{"formula": "ScTiIrNi(110) surface", "sg": "F-43m, no. 216", "case": "slab thickness = 4.4 Å", "xc": "DFT (LDA)", "remark": "doubtful: it includes the strain energy of another functional's geometry", "E_surf [J/m^2]": 1.88}
{"formula": "CuBiS₂(100) surface", "sg": "Fdd2, no. 43", "case": "slab thickness = 7.6 Å", "xc": "hybrid DFT (HSE06)", "E_surf [J/m^2]": 0.08}
{"formula": "YScMn2CSi2", "sg": "Cm", "case": "(010) surface, 3.7 Å film", "xc": "DFT (r2SCAN)", "E_surf [J/m^2]": 1.86}
{"formula": "Sc₅Co₄Ga(101) surface", "sg": "P4/mmm, no. 123", "case": "slab thickness = 9.2 Å", "xc": "rev-vdW-DF2", "remark": "doubtful: it includes the strain energy of another functional's geometry", "E_surf [J/m^2]": 2.13}
{"formula": "CuAuSn", "sg": "F-43m", "case": "(110) surface, 10.7 Å film", "xc": "r2SCAN+SOC", "E_surf [J/m^2]": 0.86}
{"formula": "Ti2Nb3N5", "sg": "C2/m", "case": "(010) surface, 8.6 Å film", "xc": "r2SCAN+SOC", "remark": "doubtful: it includes the strain energy of another functional's geometry", "E_surf [J/m^2]": 1.29}
{"formula": "ZrPS(100) surface", "sg": "P4/nmm, no. 129", "case": "slab thickness = 3.6 Å", "xc": "mBEEF", "remark": "doubtful: it includes the strain energy of another functional's geometry", "E_surf [J/m^2]": 0.57}
{"formula": "W₄Rh₅Zn(101) surface", "sg": "P4/mmm, no. 123", "case": "slab thickness = 5.4 Å", "xc": "r2SCAN+SOC", "remark": "doubtful: it includes the strain energy of another functional's geometry", "E_surf [J/m^2]": 2.96}
{"formula": "VRuIrGa", "sg": "F-43m", "case": "(110) surface, 8.5 Å film", "xc": "DFT (r2SCAN)", "E_surf [J/m^2]": 2.04}
{"formula": "SrPSe₃(100) surface", "sg": "P2₁/c, no. 14", "case": "slab thickness = 11.5 Å", "xc": "HSE12", "remark": "doubtful: it includes the strain energy of another functional's geometry", "E_surf [J/m^2]": 0.20}
{"formula": "Pb₅CdS₆(010) surface", "sg": "C2/m, no. 12", "case": "slab thickness = 18.5 Å", "xc": "BEEF-vdW", "remark": "doubtful: it includes the strain energy of another functional's geometry", "E_surf [J/m^2]": 0.43}
{"formula": "Ba₂GaSe(001) surface", "sg": "Cmcm, no. 63", "case": "slab thickness = 9.0 Å", "xc": "vdW-DF-C09", "remark": "doubtful: it includes the strain energy of another functional's geometry", "E_surf [J/m^2]": 0.81}